TaNbCN in P6̄m2 / MS1 / V/N 11.1 Å3/atom
Rb2NaAgTiSe4 in C222 / PBEsol / V/N 30.4 Å3/atom
ordered InP₀.₁₂₅As₀.₇₅Sb₀.₁₂₅ in R3m / GFN1-xTB (tight binding) / V/N 28.6 Å3/atom
In₃GaAl₂As₆ in P3m1 / MACE-MPA-0 (machine-learned potential) / V/N 26.5 Å3/atom